formula & system & functional & remark & result \\
\hline
clean AlN(0001)-(2×2) surface with Al adatoms & neutral In atom on Al's site, calculated in a cell of 1.00 square nanometers & HSE06-D3(BJ)//r²SCAN+rVV10 & r2SCAN+rVV10 missed its lab check & segregation energy from the fifth atomic layer to an adatom's place (negative if favourable) -3.73 eV; segregation energy from the fifth atomic layer to the top atomic layer (a site that bears an adatom) (negative if favourable) -1.81 eV; segregation energy from the fifth atomic layer to the top atomic layer (a threefold site) (negative if favourable) -1.70 eV; segregation energy from the fifth atomic layer to the third atomic layer (negative if favourable) -0.01 eV \\
GaAs(111)B-2×2 free of foreign adsorbates & neutral P atom on As's site, cell cross-section 1.66 nm² parallel to the surface & ωB97M-V//r²SCAN+rVV10 & r2SCAN+rVV10 missed its lab check & segregation energy from the fifth atomic layer to an adatom's place (negative if favourable) 0.24 eV; segregation energy from the fifth atomic layer to the top atomic layer (a site that bears an adatom) (negative if favourable) 0.05 eV; segregation energy from the fifth atomic layer to the top atomic layer (a threefold site) (negative if favourable) 0.17 eV; segregation energy E$_{seg}$ in the third atomic layer relative to the fifth (negative if favourable) -0.08 eV \\
clean GaN(0001)-2×2 with Ga adatoms & neutral Si atom on Ga's site, 1.05 nm² cell & rev-vdW-DF2//r²SCAN+rVV10 & r2SCAN+rVV10 missed its lab check; the polar slab has an unscreened field & segregation energy from the fifth atomic layer to an adatom's place (negative if favourable) 1.18 eV; segregation energy from the fifth atomic layer to the top atomic layer (a site that bears an adatom) (negative if favourable) 0.04 eV; segregation energy from the fifth atomic layer to the top atomic layer (a threefold site) (negative if favourable) 0.47 eV; segregation energy E$_{seg}$ in the third atomic layer relative to the fifth (negative if favourable) -0.51 eV \\
clean GaN(0001)-(2×2) with Ga adatoms & neutral B atom on Ga's site, cell cross-section 1.05 nm² parallel to the surface & HSE06-D3(BJ)//r²SCAN+rVV10 & r2SCAN+rVV10 missed its lab check & segregation energy from the fifth atomic layer to an adatom's place (negative if favourable) 0.89 eV; segregation energy from the fifth atomic layer to the top atomic layer (a site that bears an adatom) (negative if favourable) -0.49 eV; segregation energy from the fifth atomic layer to the top atomic layer (a threefold site) (negative if favourable) -0.80 eV; segregation energy E$_{seg}$ in the third atomic layer relative to the fifth (negative if favourable) -0.23 eV \\
clean GaN(0001)-2×2 with Ga adatoms, strained by +3.0% in its plane & neutral In atom on Ga's site, cell cross-section 1.11 nm² parallel to the surface & HSE06-D3(BJ)//r²SCAN+rVV10 & r2SCAN+rVV10 missed its lab check & segregation energy from the fifth atomic layer to an adatom's place (negative if favourable) -0.93 eV; segregation energy from the fifth atomic layer to the top atomic layer (a site that bears an adatom) (negative if favourable) -0.68 eV; segregation energy from the fifth atomic layer to the top atomic layer (a threefold site) (negative if favourable) -0.36 eV; segregation energy E$_{seg}$ in the third atomic layer relative to the fifth (negative if favourable) 0.05 eV \\